Crystal	Space group	System	Method	Remark	Result
C-type scandium(III) oxide	-	vacancy–fluorine complex (V(O)–F(O)), charge +1, atom: O with 4 Sc at 2.10 to 2.18 Å and 1 F at 2.71 Å, 2.6 Å from the defect	r2SCAN	leaves out electrons in basins with no nucleus	ground-state Bader charge of O -1.41 e; Bader charge difference Δq of O (defective minus pristine crystal) -0.03 e
HfZrO4	Pc	C on O's site next to interstitial H, on the O site with 1 Hf + 2 Zr neighbours at a mean 2.11 Å, net spin 0 μB at charge +1 and 1 μB at charge 0	HSE06 + one-dimensional multiphonon theory	a lower electronic state was found; one charge is never the lowest (negative U); the carrier changes its orbital on the way; one vibration describes it poorly; from an extrapolated curve; near or past the s-wave limit, so it only shows fast capture; such values missed their lab check badly, and real capture can be far faster	σ_n (direct multiphonon, 300 K, q = +1) 1.2e-14 cm²; σ_n (direct multiphonon, 150 K, q = +1) 8.9e-15 cm²; σ_n (direct multiphonon, 450 K, q = +1) 1.8e-14 cm²; direct multiphonon rate coefficient for electron capture at T = 300 K into the defect with initial charge q = +1 1.1e-07 cm³/s; E_a of the electron capture cross section around 300 K, defect initially in charge state +1 0.03 eV
interstitial O near the interface of Hf0.5Zr0.5O2/SiO2 on Si(001)	-	0.9 Å into the amorphous SiO2 from interface 1, the upper (001) face of Si against SiO2, bonded to 2 Si at charge +1, bonded to 2 Si at charge -2	HISS	one site in one model; its rebonding leaves an atom further out short of a bond; the defect moves or rebonds away from this site; not converged with the cell's size; its depth differs with its charge; the same calculation in HSE06 missed its lab check	effective Hubbard correlation energy U of the defect at charge -1 -2.19 eV
amorphous In-Ga oxide (In:Ga = 2:1)	-	In atom (bonded to 6 O; 2.32 Å from the defect) at interstitial H (charge +1; as a hydroxyl; nearest metals In at 2.3 Å, In at 2.6 Å, In at 2.7 Å, In at 2.7 Å and Ga at 3.0 Å)	HSE06 on r2SCAN geometries	such values missed their lab check, which had only other elements; a learned potential made the glass	¹¹⁵In quadrupolar coupling constant C_Q -265 MHz
TaN (tantalum mononitride)	P-62m	ε-phase structure, in tension along [10-10], other stresses relaxed	r2SCAN	-	relative change in volume ΔV/V_0 under 15% tensile strain 6.9 %; relative change in volume ΔV/V_0 under 17.5% tensile strain 7.7 %; relative change in volume ΔV/V_0 under 20% tensile strain 8.0 %; relative change in volume ΔV/V_0 under 22.5% tensile strain 7.8 %; relative change in volume ΔV/V_0 under 25% tensile strain 5.0 %
zinc-blende GaAs	F-43m	Be on Ga's site next to interstitial Li, charge 0, C3v symmetry, local vibrational mode: the 2nd highest of 4, 2-fold degenerate	r2SCAN	may depend on the cell's size and k-points	harmonic isotope shift for ⁷Li → ⁶Li substitution at the defect Li site 2.8 1/cm
Si–P rupture in SiF3–PH2 by HF2⁻ in aqueous medium (cluster model, Si:P)	-	3 further explicit waters, etchant at 1 mol/L, associative path	ωB97M-V/SMD//B3LYP-D4	this method missed its lab check	electronic energy of the fourth transition state (Si–P bond breaking) with respect to the isolated reactants -161.5 kJ/mol; electronic energy of the post-reaction complex with respect to the separated reactants -195.3 kJ/mol
amorphous-phase Si2N2O	-	reaction Si-O + H2S → Si-SH + H-O of one molecule with one Si-O bond, at one 1.64 Å bond picked as typical, with the attacked Si bonded to 1 O and 3 N, and the leaving O to 2 Si at an angle of 133° to the bond	r2SCAN+rVV10	barely checked against measurements; a learned potential made the glass; other bonds change too; probably about 0.2 eV too low, to judge by coupled cluster on molecules; includes the molecule's move from another atom, where it may react more easily; the attacked bond doesn't fully break	E_a (from the molecule's lowest state next to the bond) 2.14 eV
(101)-oriented alpha-cristobalite SiO2 with 4.9 Q3 Si-OH surface sites per nm²	-	band of the Hf-S stretch of SH bonded to Hf (mixed with the torsion of SH bonded to Hf; one mode per cell) at the reacting site after the step O-HfBr3* + H2S → O-HfBr2(SH)* + HBr (earlier: HfBr4 binds at O-H and loses Br as HBr), 1.6 nm² cell	PBEsol	the product may have lower forms	⟨d⟩ of the stretching bonds 2.463 Å
reaction Ni(dmap)2* → Ni(CH3N(CH3)CH2C(CH3)O)(dmap)* + H* on Al-terminated NiAl(100)	-	dmap: 1-dimethylamino-2-propoxide	harmonic transition-state theory on rev-vdW-DF2	this method missed its lab check on barriers; a bond is so stretched that an adsorbate may be little more than its pieces; the barrier may be too low, as DFT didn't follow the whole path	log₁₀ of the forward rate constant k_f (s⁻¹) at 200 °C 2.6; log₁₀ of the forward rate constant k_f (s⁻¹) at 300 °C 4.5; log₁₀ of the forward rate constant k_f (s⁻¹) at 400 °C 5.8
β-phase Ga2O3 (010) facet with a hydroxyl layer of 5.8 terminally bound and 5.8 bridge-bonded OH per nm²	-	surface Ga atom (bonded to 4 O, and to N of the adsorbate; 1.9 Å below the adsorbate-free surface's top heavy atom) beside the adsorbed product of the step O-Sn(NMe2)3* + H2O → O-Sn(NMe2)2(OH)* + HNMe2 (earlier: Sn(NMe2)4 binds at O-H and loses NMe2 as HNMe2), coverage 0.73 per nm²	r2SCAN ΔSCF on r2SCAN+rVV10 geometries	its lab check passed, but had no case like this; its calibration, in a metal, may not carry over; the product may have lower forms	Ga 2p3/2 core ionization energy (relative to the vacuum level of the surface with no adsorbate, calibrated using one experimental peak) 1122.54 eV
pristine Mo(110) slab	-	band of the rock of CH3 bonded to Mo and Si (mixed with the rock of CH3 bonded to Si; the highest in wavenumber of 3 such; one mode per cell) at the reacting site before the step Cl* + SiMe3* → SiMe3Cl (earlier: SiMe3Cl dissociates at its bond to Cl), 1.1 nm² cell	rev-vdW-DF2	not checked against measurements	out-of-plane IR intensity per cell 27 km/mol
interstitial In atom in the vicinity of the a-Al2O3/a-InGaZn4O7 interface	-	0.7 Å into the amorphous InGaZn4O7 from interface 2, bonded to 5 O at charge +3, bonded to 5 O at charge +1	HISS	one site in one model; one charge is only metastable; the glass itself may hold the carrier; includes a wider rearrangement of the stack; the defect moves or rebonds away from this site; not converged with the cell's size; the same calculation in HSE06 missed its lab check	trap energy E_T − E_V for the +3/+2 transition, with respect to the a-InGaZn4O7 valence band 3.66 eV
amorphous In-Ga oxide (In:Ga = 3:1)	-	In atom (bonded to 5 O; to 6 O without the defect; 2.58 Å from the defect) at an O vacancy holding one H (charge +1; as H on metal; the missing O was bonded to 3 In and 1 Ga; nearest metals In at 2.0 Å, In at 2.4 Å, Ga at 2.5 Å, In at 2.6 Å and In at 2.8 Å)	HSE06 on r2SCAN geometries	such values missed their lab check, which had only other elements; a learned potential made the glass; includes a lasting rearrangement of the glass; the sign means little, as η is near 1	¹¹⁵In quadrupolar coupling constant C_Q -268 MHz
outward Cl diffusion at RuAl(110) (Al/Ru termination)	-	1.3 Cl atoms/nm², from its most stable site 2.15 to 4.3 Å deep to that on the surface	r2SCAN+rVV10 on rescaled rev-vdW-DF2 geometries	not checked against measurements; the slab may have a lower magnetic state; metastable, as a structure with a displaced host atom lies lower; the saddle leads to a state with a displaced host atom; not the effective barrier, as the route passes a lower minimum that would trap the atom	energy of the saddle point relative to the starting site, without zero-point energy 0.69 eV
model 2 of an amorphous SiO2 film on amorphous InGaZnO4	-	added F atom (bonded to 1 Sn at 2.10 Å, 1 Ga at 2.12 Å and 1 Zn at 2.18 Å; 5.9 Å into the amorphous InGaZnO4 from the interface) at Sn on Ga's site with added F (charge 0; 5.0 Å into the amorphous InGaZnO4 from the interface) in a stack	HSE06 ΔSCF	atoms' shifts narrowly missed their lab check; one small model of the interface	F 1s core-electron binding energy (CEBE) relative to E_v of amorphous InGaZnO4, after one-point calibration to experiment 682.12 eV
gas-phase protolysis MoO2(acac)2 + HN(CH3)2 → MoO2(N(CH3)2)(acac) + Hacac	-	Hacac: acetylacetone (enol), acac: acetylacetonate	transition-state theory with Eckart tunneling on PBE0-D3(BJ)//ωB97X-D3(BJ)	the same calculation in ωB97M-V missed its lab check on rates	log10 of the high-pressure-limit rate constant (cm³ molecule⁻¹ s⁻¹) at 100 °C -17.2; log10 of the high-pressure-limit rate constant (cm³ molecule⁻¹ s⁻¹) at 200 °C -16.8; log10 of the high-pressure-limit rate constant (cm³ molecule⁻¹ s⁻¹) at 300 °C -16.5; log10 of the high-pressure-limit rate constant (cm³ molecule⁻¹ s⁻¹) at 400 °C -16.3
wurtzite gallium(III) nitride	P63mc	phosphorus–manganese complex (P(N)–Mn(Ga)), in its lowest form at each charge	r2SCAN	not checked against measurements	algebraically smallest eigenvalue of P_ij, the elastic dipole tensor, in the 0 charge state (positive if the crystal expands) 10.0 eV; median of the three elastic dipole tensor eigenvalues for the defect with charge 0 (positive when the crystal tends to expand) 20.9 eV; maximum eigenvalue of the elastic dipole tensor P_ij for q = 0 (positive = expansive) 20.9 eV
amorphous In-Ga-Zn oxide (In:Ga:Zn = 2:3:1)	-	O atom (bonded to 2 Ga and 1 Zn; 2.95 Å from the defect) at interstitial H (charge -1; as H on metal; nearest metals Ga at 1.6 Å, Ga at 2.3 Å, Ga at 2.5 Å, Ga at 2.7 Å and Ga at 3.0 Å)	HSE06 on r2SCAN geometries	such values missed their lab check; a learned potential made the glass; usually not the lowest form at this charge	C_Q (e²qQ/h) of ¹⁷O 3.33 MHz
porous low-k organosilicate glass (SiCOH) with two methyl groups per three Si atoms (simulated as Si27C18O45H54)	-	reaction Si-CH3 + CH3OH → Si-OCH3 + CH4 of one molecule with one Si-CH3 bond, at one 1.84 Å bond picked for a low transition state, with the attacked Si bonded to 3 O and 1 C, and the leaving C to 3 H and 1 Si at angles of 110°, 111° and 111° to the bond, with the molecule beside it, before it reacts	r2SCAN+rVV10	the glass is a bond-switching model	partial charge of the attacked silicon from Bader analysis 3.16 e; QTAIM charge of the leaving C atom -0.72 e; net Bader charge on the reacting molecule's O -1.18 e; Bader charge on the transferred H atom 0.61 e
subsurface interstitial F under the Si-terminated ZrSi2(021) surface	-	axes c < a < b, 1.6 F atoms/nm², most stable site up to 2.58 Å deep	rev-vdW-DF2	this method missed its lab check on pure metals	ΔE_abs(F) vs. HF(g) − ½ H2(g) (< 0 exothermic) 1.00 eV; relative energy (on-surface fluorine taken as zero) 2.43 eV
O on TaSi2(10-12), Si-terminated and precovered with 5.9 O adatoms/nm²	-	1.53 nm² cell	r2SCAN+rVV10//rev-vdW-DF2	the same calculation in rev-vdW-DF2 missed its lab check on clean surfaces; the surface itself rearranges	formation energy (reference species: H2O(g), H2(g)) -1.98 eV; coverage-induced change in adsorption energy from the clean surface (positive if weaker) -0.48 eV
AlSb (aluminium antimonide)	F-43m	Na interstitial at the (111) ISF, charge +1	r2SCAN (VASP)	not checked against measurements; uncertain by about 0.005 eV from the potential step across the fault	minimum segregation energy over sites in the planar fault, for the side of the polar fault on which the defect has the lower energy, negative if bound to the fault -0.306 eV
Ru(0001)/w-AlN(0001)/Ru(0001) junction in short circuit	-	8 cation planes thick, hcp Ru strained to fit the film, abrupt single-domain model, with 2/3 N added for each outermost cation at its top interface, polarized toward the top interface	RPBE on r2SCAN+rVV10 geometries	not checked against measurements; sensitive to the k-mesh in the reference capacitor	change in electron barrier height at the top interface relative to the stoichiometric interface -0.18 eV
the reaction CoH(tmeda)Cl* → Co(tmeda)Cl* + H* on Co(0001)	-	tmeda: tetramethylethylenediamine	RPBE//rev-vdW-DF2	this method puts whole depositions too far uphill; a pose with a barely broken bond is lower	reaction energy relative to isolated adsorbed species, without coadsorbate interactions 0.18 eV
the aqueous oxidation of the Ge-H bond of GeH(GeH3)2-H (a cluster model of germanium) by Br2	-	3 further explicit waters, etchant at 1 mol/L, one-step oxidation	ωB97M-V/SMD//B3LYP-D4	this method missed its lab check; rough, as its top isn't a saddle; ωB97M-V's barriers for Ge and SiGe are far above those from measured etch rates	largest free energy barrier at 25 °C measured from the reactants or any preceding minimum 30.9 kJ/mol; log10(k_Eyring/s⁻¹) per bond at 25 °C with 1 mol/L etchant 7.4; log10 k_Eyring (second order, per bond, k in L mol⁻¹ s⁻¹, dilute limit, 25 °C) 7.4
amorphous Ti36Al24C40	-	melt-quenched, atoms at rest	PBEsol + Kubo-Greenwood	the same calculation in r2SCAN missed its lab check on glasses; some light atoms bonded to each other; not fully relaxed; a learned potential made the glass	residual resistivity ρ_0 246 μΩ·cm
GaP	F-43m	recoiling P atom, bonded to 4 Ga, 144-atom cell at 0 K, kicked along [0.17 -1 0.01], 48° from pointing at a bonded neighbour, on a line that passes 1.6 Å from the Ga atom 4.2 Å ahead	r2SCAN molecular dynamics	-	largest single-atom E_kin excluding the struck atom, following a recoil of 6.91 eV 1.0 eV; largest single-atom E_kin excluding the struck atom, following a recoil of 9.95 eV 1.6 eV; largest single-atom E_kin excluding the struck atom, following a recoil of 11.9 eV 1.5 eV; largest single-atom E_kin excluding the struck atom, following a recoil of 14.3 eV 1.5 eV; largest single-atom E_kin excluding the struck atom, following a recoil of 15.7 eV 2.3 eV; largest single-atom E_kin excluding the struck atom, following a recoil of 17.2 eV 1.8 eV
second transition state in the aqueous cleavage of the Si-O bond of Si(OSiH3)(OH)F-OSiH3 (a cluster model of SiO2) by OH⁻ with N(CH3)4⁺	-	3 further explicit waters, etchant at 1 mol/L, its parts already together, associative path; at this point: Si-O breaks	ωB97M-V/SMD//B3LYP-D4	-	Wiberg bond index (WBI) for the Si-O bond to the departing group 0.20; intrinsic atomic orbital (IAO) charge on the Si center 1.94 e; q_IAO(leaving O) -1.03 e
Os	P63/mmc	interstitial N, most stable site, N next to 4 Os, N taken from N2 gas	r2SCAN+rVV10 on rescaled r2SCAN geometries	the same calculation in r2SCAN missed its lab check on heats of solution	solution energy without ZPE correction 3.20 eV; dissolution energy with r2SCAN zero-point correction 3.27 eV
pristine Rh(111) slab	-	band of the Rh-O stretch of O bonded to Mo and Rh (2 modes per cell) at the reacting site after the step MoO2Cl2 → MoO2Cl* + Cl*, 1.0 nm² cell	rev-vdW-DF2	the product may have lower forms	⟨d⟩ of the stretching bonds 2.115 Å
Mo3Si (trimolybdenum silicide)	Pm-3n	V_Mo–B complex	r2SCAN+rVV10 on rescaled r2SCAN geometries	not checked against measurements	base-10 logarithm of the number of vacancies per host atom needed to bind half of the boron atoms at 100 °C -47.7; base-10 logarithm of the number of vacancies per host atom needed to bind half of the boron atoms at 400 °C -26.7; base-10 logarithm of the number of vacancies per host atom needed to bind half of the boron atoms at 800 °C -16.9